Calculated properties

## Zr2CoNi in P-1
r2SCAN results
cell volume per atom: 16 Å³/atom

## Bi2CuFeO6 in R3
r²SCAN+U results
calculated smallest direct gap: 0.80 eV
calculated Eg^SOC: 0.50 eV

## LiBH3 in C2/m
r2SCAN results
formation enthalpy: -0.4 eV atom⁻¹

## Ba3Pt7Al2 in R-3m
r2SCAN results
nearest-neighbour Pt–Al distance: 2.51 Å
shortest Pt–Pt bond length: 2.82 Å
nearest-neighbour Ba–Al distance: 3.32 Å
nearest-neighbour Ba–Pt distance: 3.35 Å

## NdMnO3 in Pnma
r²SCAN+U results
Curie temperature TC neglecting the 4f magnetic moments: 167 K
MFA critical temperature neglecting the 4f magnetic moments: 265 K
Weiss constant θ without 4f-electron moments: 265 K
bandwidth of spin-wave excitations: 72 meV
spin wave stiffness D: 63 meV Å²
micromagnetic exchange stiffness: 1.7 pJ/m

## ordered Mg2.5Zn2.5Rh in C2/m
r2SCAN results
intensity reflection coefficient at 450 nm: 57 %
intensity reflection coefficient at 550 nm: 65 %
intensity reflection coefficient at 633 nm: 61 %
intensity reflection coefficient at 650 nm: 59 %

## PrSmNBr3 in C2/m
r²SCAN+rVV10 results
mean Bader charge on praseodymium atoms: 2.00 e
mean Bader charge on samarium atoms: 1.91 e
mean Bader charge on nitrogen atoms: -1.76 e
mean Bader charge on bromine atoms: -0.71 e

## ScHf4N5 in R-3m
r2SCAN results
⟨V_Bader⟩(Sc): 8.9 Å³
⟨V_Bader⟩(Hf): 11.0 Å³
⟨V_Bader⟩(N): 12.5 Å³